{"compound": "amorphous Ti0.8Ga0.2O1.63N0.18 on GaN", "method": "r2SCAN with hybrid band edges", "remark": "a learned potential made the glass; this method failed a lab check: barrier for electrons", "conduction band offset (CBO, Ti0.8Ga0.2O1.63N0.18 relative to GaN) [eV]": 0.575}
{"compound": "fcc Al(110) with a rhombohedral AlF3(10-14) overlayer", "method": "r2SCAN+rVV10", "remark": "this method missed its lab check", "out-of-plane high-frequency dielectric constant of the film": 1.99}
{"compound": "NiGe on diamond(111)", "method": "r2SCAN with HSE06 band edges", "remark": "this method failed its lab check", "electron injection barrier [eV]": 4.33, "hole injection barrier [eV]": 0.96}
{"compound": "HfSiS–1L-ZrSe2 interface", "method": "r2SCAN+rVV10 with HSE06 band edges", "remark": "this method failed a lab check: a barrier's change between two contacts, against spectra", "electron injection barrier [eV]": 0.241, "hole injection barrier [eV]": 0.802}